* CoAlCl6 in C2/m: rev-vdW-DF2 formation energy -1.26 eV/atom
* Ag2SnSe2Te in Cmc2_1: PBE0-1/3 calculated band gap 2.10 eV
* KTaO3 in Pm-3m: DFT-PBEsol Poisson's ratio (Hill average) 0.239, longitudinal speed of sound in a polycrystal 7.323 km/s, transverse speed of sound in a polycrystal 4.289 km/s, elastic Debye temperature 606.8 K [expt.: Poisson's ratio = 0.27, Debye temperature = 594 K (cubic perovskite, from elastic constants)]
* TiCoIrAl in P4_222: N12 magnetic moment 0.24 μB/atom
* ordered Hg0.5Zn0.5S0.5Se0.5 in P6_3mc: WC formation energy -0.42 eV/atom
* Sc6CrIr5 in Immm, at 6 GPa: DFT-r2SCAN lattice constant a 4.513 Å, lattice constant b 6.417 Å, lattice constant c 13.57 Å, density 10.84 g/cm³, mean distance to the nearest neighbour 2.755 Å, shortest distance from Ir to its first shell of neighbours 2.744 Å
* ordered SrMgSi0.5Ge0.5 in P4mm: DFT-PBEsol volume 25.4 Å³/atom
* monoclinic Ba2BiTaO6, +3% (010) biaxial strain, out-of-plane dimension fixed: GLLB-SC (remark: doubtful) hole mass (harmonic mean over directions) 0.483 m_e
* VRuNiPt in Pmmm: WC calculated band gap 0.00 eV
* alpha-NiMoO4 in C2/m: PBEsol+SOC magnetic moment 0.33 μB/atom
* InS in Pnnm, sheared by +3.38% between the [010] and [100] axes: DFT-PBEsol median energy of the optical transitions 3.748 eV, energy relative to the unstrained cell 2.693 meV/atom, shear stress 1.111 GPa
* Sc2Rh4PbAl in P4/mmm: DFT-PBEsol elastic constant C33 236.1 GPa, elastic constant C44 87.42 GPa, Poisson's ratio (Hill average) 0.299, longitudinal speed of sound in a polycrystal 5.322 km/s, transverse speed of sound in a polycrystal 2.851 km/s, elastic Debye temperature 378.7 K
* Nb7Sn in I4/mmm: MACE-MPA-0 (machine-learned potential) (remark: without LO-TO splitting) highest zone-center phonon 201 cm-1
* AuBiTe in C2/c: DFT-HSE06 density 10.01 g/cm³, mean distance to the nearest neighbour 2.760 Å, lattice constant a 12.16 Å, lattice constant b 4.740 Å, lattice constant c 12.76 Å, β of the conventional cell 105.7 °
* Fe3Co3Pt2Ni2 in P4mm: EAM (force field) (remark: doubtful: it relaxed to a cell whose proportions differ from the given one's by over 8%) shear modulus (Hill average) 57.93 GPa, Young's modulus (Hill average) 158.4 GPa, elastic constant C11 236.5 GPa, elastic constant C12 188.3 GPa, elastic constant C13 186.8 GPa, elastic constant C33 208.1 GPa
* FeAu8 in I4/mmm: DFT-PBEsol magnetic moment 0.34 μB/atom
* WAl5 in R32, +2% (10-10) biaxial strain, out-of-plane dimension fixed: PET-OMAD-S (machine-learned potential) energy relative to the unstrained cell 13.77 meV/atom, mean in-plane stress, positive in tension 6.441 GPa
* ordered Ba1.5Sr0.5GeO3 in P-3m1, under biaxial strain of +1% in the (10-10) plane: B1WC calculated band gap 3.14 eV
* SnPt2SSe5 in P3m1: r²SCAN+rVV10 (remark: doubtful: it includes the strain energy of another functional's geometry) formation energy -0.44 eV/atom
* MnFe5Al6 in P4/mmm: LAK largest spin moment on one atom 3.203 μB
* NiInSn in P4mm, at 4 GPa: DFT-r2SCAN (remark: doubtful) density of states within about 0.2 eV of the Fermi level 0.337 states/eV per atom
* ZrSnS2Se2, 2D form: DFT-PBEsol (remark: doubtful) work function 6.08 eV
* SrAg2GeS2Se2 in P1, -1% biaxial strain in the (010) plane: GW (G0W0 from HSE06) calculated smallest direct gap 1.390 eV
* Pb4Sn3Te7 in R3m: DFT-PBEsol volume 32.4 Å³/atom